Simulation summary

r2SCAN+rVV10 shifted to the HSE06 gap gives CsNaPbCl6 in P312, No. 149 a refractive index at 589 nm (across c) of 1.76 and a refractive index at 589 nm (along c) of 1.75.